Q: What does DFT (r2SCAN) give for BaPd$_{2}$Sn (space group #62)?
A: The theoretical E$_{gap}$ is 0.00 eV.

Task: estimate the DFT-PBEsol result for La$_{4}$Bi$_{2}$Te (space group #139).
Answer: calculated density 7.81 g/cm3, formation energy with respect to competing phases 13 meV/atom and D(E$_{F}$) 0.79 per eV per atom

Q: What does hybrid DFT (HSE06) give for PbCl2-type BaI$_{2}$?
A: The maximum phonon frequency ω$_{max}$ at Γ (HSE06, no NAC) is 101 cm-1, the absolute Raman efficiency of the dominant line above 50 cm⁻¹ at the HSE06 level is 44.1 10⁻⁹ per cm and steradian, the HSE06-calculated total Raman efficiency S$_{tot}$ for shifts above 50 cm⁻¹ without LO lines is 208.3 10⁻⁹ per cm and steradian and the area of the most intense Raman band as a percentage of the total spectral area (HSE06) is 21 %.

Task: estimate the DFT (r2SCAN) result for the (201) face of Ho$_{2}$S (space group #62).
Answer: specific surface energy 1.07 J m⁻²

Task: estimate the DFT-PBEsol result for Sc$_{3}$AlC$_{4}$ (space group #71).
Answer: ΔH$_{f}$ -0.52 eV atom⁻¹

Task: estimate the phonons at Γ and the response to a field (r2SCAN+rVV10) result for CuAlTeS (space group #9).
Answer: static relative permittivity supplied to AMSET 9.5 and effective phonon energy for polar optical scattering 43 meV

Task: estimate the DFT (r2SCAN) result for Mg3Ir (space group P63/mmc).
Answer: magnetic moment 0.00 μB/atom

Task: estimate the DFT (r2SCAN) result for the (10$\bar{1}$1) face of Zr$_{2}$Fe$_{3}$Ge (space group #194).
Answer: work function 3.49 eV

Task: estimate the a photodiode's simulation (drift-diffusion, with HSE06's gap and AMSET on r2SCAN's bands) result for Cs$_{4}$In$_{2}$S$_{5}$ (space group #2).
Answer: bandwidth (BW) as a photodiode 0.03 GHz, bandwidth-efficiency product 0.03 GHz, J$_{sat}$ 7.4 A/cm² and quantum efficiency η at λ = 355 nm 87 %

Task: estimate the r2SCAN+rVV10 result for Ba$_{2}$Zn$_{3}$F$_{10}$ (space group #12).
Answer: calculated density 5.47 g/cm3, formation energy with respect to competing phases -2 meV/atom and cohesive energy of the solid 4.52 eV atom⁻¹

Q: What does HSE06 with spin-orbit coupling give for alpha-SnSe (space group Pnma)?
A: The offset of the lowest direct bandgap above the fundamental bandgap (HSE06 hybrid functional with spin–orbit interaction) is 0.27 eV and the decrease in the HSE06 bandgap on including SOC is 0.03 eV.

Task: estimate the r2SCAN, at 0 K, by one route result for NaMgScMoO6 (space group P21).
Answer: P$_{sp}$ 24.7 μC/cm2